When the (110) surface plane of monoclinic ZrO₂ (P2₁/c) (film 3.6 angstroms in thickness) is calculated with DFT (r2SCAN), the surface energy is 1.19 J/m². When ZrO2 (monoclinic, P21/c) is measured, the mean surface energy is 2.9 J/m² (surface enthalpy, hydrated surface, averaged over facets, calorimetry on nanoparticles).

When Bi at the Sn position (Bi_Sn) in SnIn₂ZnO₆ (R3) (site fraction 1/7) is calculated with r2SCAN+rVV10 (remark: doubtful: it includes the strain energy of another functional's geometry), the substitution energy is 3.04 eV.

We ran r2SCAN+rVV10 on SnHfGe₂O₈ (Cmmm) and found that its volume is 10.7 Å³ per atom.

When Nb at the Ta position (Nb_Ta) (10-fold site) in Ni₃Ta₂ (P4/nmm) (site fraction 1/16) is calculated with DFT (r2SCAN), the lattice constant a is 3.144 Å, the lattice constant c is 13.61 Å, the mean distance from the doped site to its 10 nearest neighbours is 2.588 Å and the change in volume per atom is 0.050 %.

We ran DFT (r2SCAN) on a neutral Hf-on-Pd antisite defect (Hf_Pd) in PdIrHfSc (F4̄3m) (32-atom supercell) and found that its mean outward shift of the defect site's first shell of neighbours is 0.045 Å and its largest shift of a host atom is 0.050 Å.

We ran DFT (LDA) on the (100) surface of BaZnAlSi2 (I-4m2) (8.9 Å film) (remark: doubtful: it includes the strain energy of another functional's geometry) and found that its surface energy is 0.86 J/m².

When an ultrathin sheet of TaTe₄I (P1̄) (2 ML) is calculated with rVV10, the electron affinity is 4.73 eV.

We ran PET-OMat-S (machine-learned potential) on the (112̄0) surface plane of Ni₄MgP₂ (R3̄m) (film 3.8 angstroms in thickness) and found that its surface energy is 1.28 J/m².

We ran DFT (r2SCAN) on GaAlPSb (P2/m) and found that its lattice constant a is 7.157 Å, its lattice constant b is 4.121 Å, its lattice constant c is 7.178 Å, its density is 4.136 g/cm³, its mean distance to the nearest neighbour is 2.463 Å and its β of the conventional cell is 108.9 °.

When Cl at the Te position (Cl_Te) in Sb₂Se₂Te (R3m) (site fraction 1/7) is calculated with r2SCAN+D3(BJ), the substitution energy is -0.25 eV.

When a neutral Y monovacancy (V_Y) in AuYSi (P6₃mc) (24-atom supercell) is calculated with DFT (r2SCAN), the mean outward shift of the defect site's first shell of neighbours is -0.020 Å and the largest shift of a host atom is 0.086 Å.

We ran DFT (r2SCAN) on a neutral Bi monovacancy (V_Bi) in Bi₂Ti₆As (P31m) (27-atom supercell) and found that its mean outward shift of the defect site's first shell of neighbours is -0.078 Å and its largest shift of a host atom is 0.271 Å.

We ran DFT (r2SCAN) on the (110) surface of Rh2NiGe (Fm-3m) (8.3 Å film) and found that its surface energy is 1.62 J/m².

We ran DFT (r2SCAN) on Li at the Zn position (Li_Zn) in ZnCd₂PbSe₄ (Cm) (site fraction 1/4) and found that its lattice constant a is 15.52 Å, its lattice constant b is 4.314 Å, its lattice constant c is 7.964 Å, its mean distance from the doped site to its 4 nearest neighbours is 2.560 Å and its change in volume per atom is 0.322 %.

When ordered CsK₀.₅Rb₀.₅Te₀.₅Se₂.₅ (Cm) is calculated with DFT (LDA) (remark: doubtful: it includes the strain energy of another functional's geometry), the formation energy is -0.89 eV per atom.

We ran DFT (r2SCAN) on Pb at the Ru position (Pb_Ru) in Al₂Ru (I4/mmm) (site fraction 1/16) and found that its substitution energy is 5.93 eV.